DFT results

At the r2SCAN level, TaRhPdPt in I-4m2, tetragonal shows a field gradient Vzz (Ta) of -11.4 ×10²¹ V/m², a field gradient's asymmetry (Ta) of 0.00, a quadrupole coupling size (Ta) of 871 MHz, a highest NQR line (Ta) of 187 MHz, a field gradient Vzz (Rh) of 2.47 ×10²¹ V/m² and a field gradient's asymmetry (Rh) of 0.00.

According to r2SCAN, BaCa2Pt9 in R-3m, rhombohedral has a field gradient Vzz (Ba) of 12.3 ×10²¹ V/m², a field gradient's asymmetry (Ba) of 0.00, a quadrupole coupling size (Ba) of 70.5 MHz, a highest NQR line (Ba) of 35.2 MHz, a field gradient Vzz (Ca) of 0.39 ×10²¹ V/m² and a field gradient's asymmetry (Ca) of 0.00.